Computed values

gas-phase silylation MoH2(EtCp)2 + SiH4 → MoH2(EtCp)(SiH3) + EtCpH, EtCpH: 1-ethylcyclopentadiene; ωB97X-D3(BJ) (remark: an atom bridges the metal and another atom in the product); Mo-Si distance (new bond in the first product) 2.33 Å; Mo-Si Mayer bond order (new bond in the first product) 1.07; Hirshfeld charge on the Mo in the first product 0.31 e